ordered Hf₀.₂Zr₀.₈Se₂ in C2/m, 2D sheet, 1L nanosheet / r2SCAN+D3(BJ) / cleaving energy: 0.35 J/m²
Nb3Br8 in P-3m1, sheet, 1 layer / r2SCAN+D3(BJ) / cleaving energy: 0.29 J/m²
AlCl₃ in R-3, 2D sheet, number of layers: 2 / r2SCAN+rVV10 / cleaving energy: 0.21 J/m²
GeSe in R-3m, 2D sheet, number of layers: 2 / rVV10 / cleaving energy: 0.37 J/m²